First-principles data

| crystal | case | theory | remark | activation barrier from reactants adsorbed at infinite separation [eV] |
|---|---|---|---|---|
| reaction Ru(dmpd)2* + H* → Ru(dmpd)* + Hdmpd* on Ru(0001) | Hdmpd: 2,4-dimethyl-1,3-pentadiene, dmpd: 2,4-dimethylpentadienyl | r²SCAN+rVV10//rev-vdW-DF2 | the same calculation in rev-vdW-DF2 missed its lab check; the saddle is only one stage's, and another may be higher; DFT didn't follow the whole path | 0.94 |
| reaction Mo(CH2CHCH2)Cp(CO)2* + O* → MoCp(CO)2* + CH2CH(CH2)O* on Mo(110) | - | optB88-vdW//rev-vdW-DF2 | the same calculation in rev-vdW-DF2 missed its lab check; only an estimate, as no saddle converged | 1.39 |
| reaction RhCp(CO)2* + H* → Rh(CO)2* + CpH* on Rh(211) | - | optB88-vdW//rev-vdW-DF2 | the same calculation in rev-vdW-DF2 missed its lab check; a bond is so stretched that an adsorbate may be little more than its pieces; the saddle is only one stage's, and another may be higher; DFT didn't follow the whole path | 0.89 |
| reaction MoOCl4* + SiCl3* → MoOCl3* + SiCl4* on Si-terminated hexagonal MoSi2(10-11) | - | RPBE//rev-vdW-DF2 | further bonds break past the saddle | 0.97 |
| the reaction MoCl5* + SiCl3* → MoCl4* + SiCl4* on Si-terminated Mo3Si(110) | - | RPBE//rev-vdW-DF2 | - | 1.00 |
| the reaction CH3OH* + F* → CH3O* + HF* on Ir(211) | - | RPBE//rev-vdW-DF2 | the saddle is mainly another motion than the bond's breaking | 0.23 |
| CCHCHCHC + O → CCHCCHC + OH reaction with all species adsorbed on Co(0001) | - | rev-vdW-DF2 | this method missed its lab check | 1.78 |
| the reaction WOCl4* + SiI3* → WOCl3* + SiClI3* on Si-terminated tetragonal WSi2(112) | - | r²SCAN+rVV10//rev-vdW-DF2 | the same calculation in rev-vdW-DF2 missed its lab check; close to its periodic image, so may depend on the cell's size; the barrier may be far too high, as the path may not begin at the reactant's lowest pose; only an estimate, as no saddle converged; further bonds break past the saddle | 0.98 |
| reaction Ti(Cp)* + H* → Ti* + CpH* on Si-terminated C49-TiSi2(021) (axes a < c < b) | - | r²SCAN+rVV10//rev-vdW-DF2 | the same calculation in rev-vdW-DF2 missed its lab check; only an estimate, as no saddle converged | 2.97 |
| the reaction Al(CH3)3F* + TiF3* → Al(CH3)2F* + Ti(CH3)F3* on Al-terminated Al3Ti(110) | - | RPBE//rev-vdW-DF2 | - | 0.27 |
| C2H2 + O → CHC + OH reaction with all species adsorbed on Cu(111) | - | r²SCAN+rVV10//rev-vdW-DF2 | the same calculation in rev-vdW-DF2 missed its lab check | 1.25 |
| reaction H2* + Cl* → HCl* + H* on Ru/Si-terminated CsCl-type RuSi(110) | - | rev-vdW-DF2 | this method missed its lab check | 0.76 |
| the reaction Mo(N(CH3)2)4* + H* → Mo(N(CH3)2)3* + HN(CH3)2* on Mo/N-terminated β-Mo2N(001) | - | rev-vdW-DF2 | this method missed its lab check; a lower path, on which other bonds change too, may exist | 1.22 |